DFT results

Mo(211) slab, initially bare, with Br surface coverage of 2.1 atoms per square nanometre, removal of one surface atom as Mo(g), 0.97 nm^2 surface supercell | rev-vdW-DF2//r²SCAN+rVV10 (remark: not checked against measurements; an upper bound; its electronic state is in doubt; r2SCAN+rVV10's magnetism here may be an artefact) | E_rem, lowest value among the sites found, any ligands sourced from the surface: 7.81 eV
Ru(10-10) slab, initially bare, with S surface coverage of 13.1 atoms per square nanometre, removal of one surface atom as Ru(g), 0.92 nm^2 surface supercell | r²SCAN+rVV10 (remark: not checked against measurements; a rebuilt layer, which a real surface needn't reach; an upper bound; r2SCAN+rVV10's magnetism here may be an artefact) | E_rem, lowest value among the sites found, any ligands sourced from the surface: 7.82 eV
diamond(111), with one H on each top C atom, after replacing 9.1 H per nm² by F, removal of one surface atom as CF2(g), 0.88 nm^2 surface supercell | r²SCAN+rVV10 (remark: not checked against measurements; an upper bound) | E_rem, lowest value among the sites found, any ligands sourced from the surface: 8.86 eV
initially clean amorphous InGaZnO₄ after adsorption of 3.4 HCl/nm², removal of one surface atom as H2O(g), 1.16 nm^2 surface supercell | RPBE//r²SCAN+rVV10 (remark: not checked against measurements; a rebuilt layer, which a real surface needn't reach; an upper bound; one patch of a glass that a learned potential made) | E_rem, lowest value among the sites found, any ligands sourced from the surface: 1.14 eV
AlN(10-10) with one OH on each top Al and one H on each top N, after adsorption of 8.6 HCl per nm², removal of one surface atom as AlCl3(g), 0.93 nm^2 surface supercell | RPBE//r²SCAN+rVV10 (remark: not checked against measurements; a rebuilt layer, which a real surface needn't reach; an upper bound; the starting surface has a lower form) | E_rem, lowest value among the sites found, any ligands sourced from the surface: 1.58 eV
(2×1) O/W(110) surface (1/2 ML O in 3-fold hollows) with an additional 3.5 adsorbed Cl per nm², removal of one surface atom as W(g), 1.13 nm^2 surface supercell | rev-vdW-DF2//r²SCAN+rVV10 (remark: not checked against measurements; an upper bound) | E_rem, lowest value among the sites found, any ligands sourced from the surface: 9.92 eV
α-SiO₂(0001) (quartz, bare siloxane termination + 4.9 adsorbed HF per nm²), removal of one surface atom as H2O(g), 1.44 nm^2 surface supercell | rev-vdW-DF2//r²SCAN+rVV10 (remark: not checked against measurements; a rebuilt layer, which a real surface needn't reach; an upper bound) | E_rem, lowest value among the sites found, any ligands sourced from the surface: 1.41 eV
initially bare Cu2O(111), after adsorbing 7.3 HBr per nm², removal of one surface atom as CuBr(g), 1.24 nm² cell | r²SCAN+rVV10 (remark: not checked against measurements; a rebuilt layer, which a real surface needn't reach; an upper bound) | E_rem, lowest value among the sites found, any ligands sourced from the surface: 2.49 eV
Au(111) slab, initially bare, with Cl surface coverage of 6.9 atoms per square nanometre, removal of one surface atom as Au(g), 0.87 nm^2 surface supercell | rev-vdW-DF2//r²SCAN+rVV10 (remark: not checked against measurements; a rebuilt layer, which a real surface needn't reach; an upper bound) | E_rem, lowest value among the sites found, any ligands sourced from the surface: 3.47 eV
Rh(100) slab, initially bare, with F surface coverage of 27.9 atoms per square nanometre, removal of one surface atom as RhF3(g), 1.15 nm^2 surface supercell | rev-vdW-DF2//r²SCAN+rVV10 (remark: not checked against measurements; a rebuilt layer, which a real surface needn't reach; an upper bound; its electronic state is in doubt; r2SCAN+rVV10's magnetism here may be an artefact) | E_rem, lowest value among the sites found, any ligands sourced from the surface: 4.23 eV
Ir(100) slab, initially bare, with N surface coverage of 0.9 atoms per square nanometre, removal of one surface atom as Ir(g), 1.18 nm^2 surface supercell | RPBE//r²SCAN+rVV10 (remark: not checked against measurements; an upper bound) | E_rem, lowest value among the sites found, any ligands sourced from the surface: 6.66 eV
rearranged bare monoclinic ZrO₂(001) after replacement of 2.8 O/nm² with 2 F each, removal of one surface atom as ZrF4(g), 1.07 nm^2 surface supercell | HSE06//r²SCAN+rVV10 (remark: not checked against measurements; an upper bound) | E_rem, lowest value among the sites found, any ligands sourced from the surface: 5.24 eV
initially clean rutile TiO₂(110) with 7.8 adsorbed HBr molecules per nm², removal of one surface atom as TiBr4(g), 1.15 nm^2 surface supercell | RPBE//r²SCAN+rVV10 (remark: not checked against measurements; a rebuilt layer, which a real surface needn't reach; an upper bound; sensitive to the slab's thickness) | E_rem, lowest value among the sites found, any ligands sourced from the surface: -1.81 eV
Si₀.₅Ge₀.₅(100) with 19.6 O atoms per nm² adsorbed onto its 2×1 phase of doubly H-occupied dimers (one H on each atom), removal of one surface atom as GeH2(g), 1.23 nm^2 surface supercell | r²SCAN+rVV10 (remark: not checked against measurements; a rebuilt layer, which a real surface needn't reach; an upper bound; one random arrangement of the alloy) | E_rem, lowest value among the sites found, any ligands sourced from the surface: 3.13 eV
Ag(111) slab, initially bare, with Br surface coverage of 4.6 atoms per square nanometre, removal of one surface atom as AgBr(g), 0.86 nm^2 surface supercell | RPBE//r²SCAN+rVV10 (remark: not checked against measurements; an upper bound) | E_rem, lowest value among the sites found, any ligands sourced from the surface: 1.85 eV
initially bare GaAs(110), after adsorbing 13.3 O per nm², removal of one surface atom as AsO(g), 1.35 nm² cell | HSE06//r²SCAN+rVV10 (remark: not checked against measurements; a rebuilt layer, which a real surface needn't reach; an upper bound) | E_rem, lowest value among the sites found, any ligands sourced from the surface: 4.77 eV
tetragonal SrTiO₃(001) (SrO termination), clean at the outset, after O→Cl exchange of 2.5 O per nm² with 2 Cl per O removed, removal of one surface atom as SrCl2(g), 1.21 nm^2 surface supercell | r²SCAN+rVV10 (remark: not checked against measurements; a rebuilt layer, which a real surface needn't reach; an upper bound) | E_rem, lowest value among the sites found, any ligands sourced from the surface: 3.80 eV
reconstructed clean C54-TiSi₂(001) after adsorption of 7.7 Br per nm², removal of one surface atom as SiBr4(g), 1.57 nm^2 surface supercell | r²SCAN+rVV10 (remark: not checked against measurements; a rebuilt layer, which a real surface needn't reach; an upper bound; r2SCAN+rVV10's magnetism here may be an artefact) | E_rem, lowest value among the sites found, any ligands sourced from the surface: 2.32 eV
fluorinated MgO(111), 13.1/nm² bridging F, 8.7/nm² adsorbed HF, removal of one surface atom as MgF2(g), 0.92 nm^2 surface supercell | r²SCAN+rVV10 (remark: not checked against measurements; a rebuilt layer, which a real surface needn't reach; an upper bound) | E_rem, lowest value among the sites found, any ligands sourced from the surface: 5.17 eV
Cl-terminated Ge(100)-(2×1) (one Cl on each dimer atom) after adsorption of 6.3 O per nm², removal of one surface atom as GeO(g), 1.28 nm^2 surface supercell | rev-vdW-DF2//r²SCAN+rVV10 (remark: not checked against measurements; a rebuilt layer, which a real surface needn't reach; an upper bound) | E_rem, lowest value among the sites found, any ligands sourced from the surface: 2.13 eV
4H-SiC(000-1) surface with every top C atom bearing one H, once 12.2 H/nm² have been adsorbed, removal of one surface atom as SiH3(g), 0.98 nm^2 surface supercell | HSE06//r²SCAN+rVV10 (remark: not checked against measurements; a rebuilt layer, which a real surface needn't reach; an upper bound; on the hexagonally stacked one of this polytype's two terraces) | E_rem, lowest value among the sites found, any ligands sourced from the surface: 3.19 eV
a-Si₂N₂O with NH₂, OH and NH at 1.7, 3.4 and 3.4 per nm² respectively, after adsorption of 3.4 HCl per nm², removal of one surface atom as SiCl4(g), 1.18 nm^2 surface supercell | RPBE//r²SCAN+rVV10 (remark: not checked against measurements; a rebuilt layer, which a real surface needn't reach; an upper bound; one patch of a glass that a learned potential made; the starting surface has a lower form) | E_rem, lowest value among the sites found, any ligands sourced from the surface: 4.51 eV
TiN(100) slab, initially bare, with S surface coverage of 5.6 atoms per square nanometre, removal of one surface atom as Ti(g), 0.71 nm^2 surface supercell | r²SCAN+rVV10 (remark: not checked against measurements; a rebuilt layer, which a real surface needn't reach; an upper bound) | E_rem, lowest value among the sites found, any ligands sourced from the surface: 8.76 eV
initially clean rutile SnO₂(110) with 4.7 adsorbed HBr molecules per nm², removal of one surface atom as H2O(g), 1.29 nm^2 surface supercell | rev-vdW-DF2//r²SCAN+rVV10 (remark: not checked against measurements; an upper bound; sensitive to the slab's thickness) | E_rem, lowest value among the sites found, any ligands sourced from the surface: 1.43 eV
GaN(10-10) with one OH on each top Ga and one H on each top N, after adsorption of 4.1 HCl per nm², removal of one surface atom as NH3(g), 0.99 nm^2 surface supercell | RPBE//r²SCAN+rVV10 (remark: not checked against measurements; a rebuilt layer, which a real surface needn't reach; an upper bound) | E_rem, lowest value among the sites found, any ligands sourced from the surface: 0.86 eV
rearranged form of amorphous Al2O3 with OH, after adsorbing 0.9 HCl per nm², removal of one surface atom as H2O(g), 1.11 nm² cell | r²SCAN+rVV10 (remark: not checked against measurements; a rebuilt layer, which a real surface needn't reach; an upper bound; one patch of a glass that a learned potential made) | E_rem, lowest value among the sites found, any ligands sourced from the surface: 1.27 eV
initially bare ZrN(100), after replacing 9.5 N per nm² by 2 O each, removal of one surface atom as ZrO2(g), 0.84 nm² cell | RPBE//r²SCAN+rVV10 (remark: not checked against measurements; a rebuilt layer, which a real surface needn't reach; an upper bound; the slab may be too thin) | E_rem, lowest value among the sites found, any ligands sourced from the surface: 7.14 eV
HF-exposed β-Si₃N₄(0001) with 6.0 NH₂/nm² and 6.0 NH/nm², after 5.3 HF/nm² had adsorbed, removal of one surface atom as SiF4(g), 1.50 nm^2 surface supercell | RPBE//r²SCAN+rVV10 (remark: not checked against measurements; an upper bound) | E_rem, lowest value among the sites found, any ligands sourced from the surface: 4.97 eV
In₀.₅Ga₀.₅As(110) slab, initially bare, with Cl surface coverage of 12.3 atoms per square nanometre, removal of one surface atom as GaCl3(g), 1.46 nm^2 surface supercell | HSE06//r²SCAN+rVV10 (remark: not checked against measurements; a rebuilt layer, which a real surface needn't reach; an upper bound; the alloy is an ordered stand-in) | E_rem, lowest value among the sites found, any ligands sourced from the surface: 0.62 eV
(100) face of cubic TaN carrying 15.6 adsorbed oxygen atoms per nm², with no adsorbates beforehand, removal of one surface atom as Ta(g), 0.77 nm^2 surface supercell | r²SCAN+rVV10 (remark: not checked against measurements; a rebuilt layer, which a real surface needn't reach; an upper bound; r2SCAN+rVV10's magnetism here may be an artefact; the slab may be too thin; the starting surface has a lower form) | E_rem, lowest value among the sites found, any ligands sourced from the surface: 14.56 eV
initially bare NbN(100), after adsorbing 15.5 H per nm², removal of one surface atom as NH3(g), 0.78 nm² cell | RPBE//r²SCAN+rVV10 (remark: not checked against measurements; a rebuilt layer, which a real surface needn't reach; an upper bound) | E_rem, lowest value among the sites found, any ligands sourced from the surface: 0.85 eV
F-terminated rutile GeO₂(110) (terminal fluorine 5.6 nm⁻², bridging fluorine 5.6 nm⁻²) with HF then adsorbed at a coverage of 7.5 nm⁻², removal of one surface atom as GeF4(g), 1.07 nm^2 surface supercell | RPBE//r²SCAN+rVV10 (remark: not checked against measurements; a rebuilt layer, which a real surface needn't reach; an upper bound; sensitive to the slab's thickness) | E_rem, lowest value among the sites found, any ligands sourced from the surface: -0.56 eV